| formula | system | theory | Hf–N interatomic distance (3 closest N neighbours) [Å] | k_stretch(Hf–N) for the 3 nearest N atoms [eV/Å²] | interatomic distance r(Hf–N) to the 4th closest N atom [Å] | spring constant along the line from hafnium to the 4th closest nitrogen atom [eV/Å²] |
|---|---|---|---|---|---|---|
| α-GaN | Hf incorporated on the Ga sublattice (Hf_{Ga}), charge state +1 | DFT-r2SCAN | 2.03 | 15.4 | 2.04 | 14.3 |